crystal  space group  case  functional  result
orthorhombic CoLaNi4  #65  (010) slab, slab: large  r²SCAN  adsorption energy of C by r2SCAN 1.29 eV
L21 AlCo2Nb  -  (110) slab  r²SCAN  adsorption energy of C by r2SCAN 0.819 eV; adsorption energy of CH3 by r2SCAN -0.07 eV; adsorption energy of C less that of CH3 by r2SCAN 0.89 eV
orthorhombic CoMgNi  #38  (001) slab  r²SCAN  adsorption energy of C by r2SCAN 1.837 eV; adsorption energy of CH3 by r2SCAN 0.20 eV; adsorption energy of C less that of CH3 by r2SCAN 1.63 eV
tetragonal Pd4TiZn3  #139  (114) slab, slab: large  r²SCAN  adsorption energy of C by r2SCAN 3.30 eV; adsorption energy of CH3 by r2SCAN 0.33 eV; adsorption energy of C less that of CH3 by r2SCAN 2.97 eV
YRh5  P6/mmm  -  r²SCAN  adsorption energy of C by r2SCAN 1.05 eV; adsorption energy of C less that of O by r2SCAN 2.29 eV
L12 Pt3Y  #221  (111) slab  r²SCAN  adsorption energy of C by r2SCAN 0.981 eV; adsorption energy of CH3 by r2SCAN 0.33 eV; adsorption energy of C less that of CH3 by r2SCAN 0.65 eV
orthorhombic AsPdZr  #59  (102) slab  r²SCAN  adsorption energy of C by r2SCAN 2.222 eV; adsorption energy of CH3 by r2SCAN 0.01 eV; adsorption energy of C less that of CH3 by r2SCAN 2.22 eV
cubic AsPdSe  #198  (110) slab, slab: large  r²SCAN  adsorption energy of C by r2SCAN 3.92 eV
Mn3Co4Al  Im-3m  (110) surface, slab: large  r²SCAN  adsorption energy of C by r2SCAN 1.39 eV; adsorption energy of O by r2SCAN -1.11 eV; adsorption energy of C less that of O by r2SCAN 2.50 eV
tetragonal Al2Pd5Pr  #139  (001) slab  r²SCAN  adsorption energy of C by r2SCAN 3.014 eV; adsorption energy of CH3 by r2SCAN 0.04 eV; adsorption energy of C less that of CH3 by r2SCAN 2.98 eV
BaPd3Sn2  P6mm  (11-21) surface, slab: large  r²SCAN  adsorption energy of C by r2SCAN 3.31 eV; adsorption energy of O by r2SCAN -0.37 eV; adsorption energy of C less that of O by r2SCAN 3.675 eV
cubic Co4GaMn3  #229  (110) slab, slab: large  r²SCAN  adsorption energy of C by r2SCAN 1.33 eV; adsorption energy of CO by r2SCAN -2.30 eV; adsorption energy of C less that of CO by r2SCAN 3.63 eV
Co4Al3Sn  R-3m  (01-18) surface  r²SCAN  adsorption energy of C by r2SCAN 2.078 eV; adsorption energy of CH3 by r2SCAN 0.55 eV; adsorption energy of C less that of CH3 by r2SCAN 1.52 eV
tetragonal Pd4RbS2  #136  (210) slab, slab: large  r²SCAN  adsorption energy of C by r2SCAN 1.87 eV; adsorption energy of CH3 by r2SCAN 0.71 eV; adsorption energy of C less that of CH3 by r2SCAN 1.16 eV
tetragonal GaLi3Pd2  #141  (001) slab  r²SCAN  adsorption energy of C by r2SCAN 3.285 eV; adsorption energy of CH3 by r2SCAN 0.72 eV; adsorption energy of C less that of CH3 by r2SCAN 2.56 eV
tetragonal Mo2Ni  #139  (001) slab, slab: large  r²SCAN  adsorption energy of C by r2SCAN 0.52 eV; adsorption energy of O by r2SCAN -1.80 eV; adsorption energy of C less that of O by r2SCAN 2.32 eV
delta′-dititanium nitride  -  (001) slab, slab: large  r²SCAN  adsorption energy of C by r2SCAN -0.89 eV
monoclinic As3LiSn2  #9  (010) slab  r²SCAN  adsorption energy of C by r2SCAN 3.64 eV
orthorhombic Ga3Pd4Y2  #64  (101) slab  r²SCAN  adsorption energy of C by r2SCAN 2.725 eV; adsorption energy of CH3 by r2SCAN 0.24 eV; adsorption energy of C less that of CH3 by r2SCAN 2.48 eV
tetragonal Al2CePd5  #139  (001) slab  r²SCAN  adsorption energy of C by r2SCAN 2.379 eV; adsorption energy of CH3 by r2SCAN -0.30 eV; adsorption energy of C less that of CH3 by r2SCAN 2.68 eV
MgCu4Sn-type GdMgNi4  -  (100) slab, slab: large  r²SCAN  adsorption energy of C by r2SCAN 1.94 eV; adsorption energy of O by r2SCAN -1.34 eV; adsorption energy of C less that of O by r2SCAN 3.282 eV
tetragonal Cu5Pt4  #139  (301) slab  r²SCAN  adsorption energy of C by r2SCAN 2.061 eV; adsorption energy of CH3 by r2SCAN 0.37 eV; adsorption energy of C less that of CH3 by r2SCAN 1.69 eV
trigonal AlFe4Ge  #156  (0001) slab, slab: large  r²SCAN  adsorption energy of C by r2SCAN 1.69 eV; adsorption energy of O by r2SCAN 0.24 eV; adsorption energy of C less that of O by r2SCAN 1.452 eV
tetragonal BiPd12Y3  #123  (114) slab, slab: large  r²SCAN  adsorption energy of C by r2SCAN 2.04 eV